We ran HSE on Cu on Zn's site next to S on O's site in wurtzite ZnO (P63mc) (charge 0, spin 1/2, about Cs symmetry, nucleus: Zn with 3 O at 1.96 Å and 1 S at 2.25 Å, 3.66 Å from the atom with the most spin, mean of 2 alike) and found that its eQV_zz/h (⁶⁷Zn) is 8.21 MHz, its asymmetry parameter η is 0.34, its net spin within the atom's Voronoi cell is 0.002 electrons, its local s-channel spin population (PAW-sphere projection) is -0.001 electrons, its p-orbital spin population in the atom's PAW sphere is -0.001 electrons and its integrated d spin density inside the atomic PAW sphere is 0.001 electrons.